compound, space group, functional, remark, ω_max(Γ) [cm-1]
AuIr5, "Cmmm, orthorhombic", SevenNet-l3i5 (machine-learned potential), without LO-TO splitting, 156
Ga2Cu3Ni3, "Pmmm, orthorhombic", DFT (PBEsol), without LO-TO splitting, 272